DFT results

With harmonic transition-state theory on optB88-vdW//rev-vdW-DF2, we obtain for CH3NH2(a) → CH3NH(a) + H(a) on NiAl(110)-Al/Ni (remark: the same calculation in rev-vdW-DF2 missed its lab check on barriers) a 200 °C forward rate constant, log10(k/s⁻¹) of 3.5, a 300 °C forward rate constant, log10(k/s⁻¹) of 5.2, a 400 °C forward rate constant, log10(k/s⁻¹) of 6.4, a log10 of the reverse rate constant in s⁻¹ at 300 °C, per site at unit coverages of 6.6 and a log10 of the reactive uptake coefficient per gas-surface collision at T = 300 °C of -2.3. With harmonic transition-state theory on RPBE//rev-vdW-DF2, we obtain for the surface reaction SiIOC(CH3)(CHC(CH3)(O))(ads) → acac(ads) + SiI(ads) on CoSi2(111) with Si termination (acac: acetylacetonate) a 200 °C forward rate constant, log10(k/s⁻¹) of 1.7, a 300 °C forward rate constant, log10(k/s⁻¹) of 3.8, a 400 °C forward rate constant, log10(k/s⁻¹) of 5.2 and a log10 of the reverse rate constant in s⁻¹ at 300 °C, per site at unit coverages of -1.1. With harmonic transition-state theory on RPBE//rev-vdW-DF2, we obtain for the reaction TiNI2* → TiNI* + I* on N/Ti-terminated TiN(100) (remark: the saddle has no imaginary mode on a rigid slab) a 200 °C forward rate constant, log10(k/s⁻¹) of -1.7, a 300 °C forward rate constant, log10(k/s⁻¹) of 0.8, a 400 °C forward rate constant, log10(k/s⁻¹) of 2.5 and a log10 of the reverse rate constant in s⁻¹ at 300 °C, per site at unit coverages of 7.3. Calculations on the elementary step N2* → 2 N* on NiSi(111) with mixed Ni/Si termination with harmonic transition-state theory on rev-vdW-DF2 (remark: this method missed its lab check on barriers) yield a 200 °C forward rate constant, log10(k/s⁻¹) of 2.1, a 300 °C forward rate constant, log10(k/s⁻¹) of 4.1, a 400 °C forward rate constant, log10(k/s⁻¹) of 5.5, a log10 of the reverse rate constant in s⁻¹ at 300 °C, per site at unit coverages of -6.0 and a log10 of the reactive uptake coefficient per gas-surface collision at T = 300 °C of -10.7.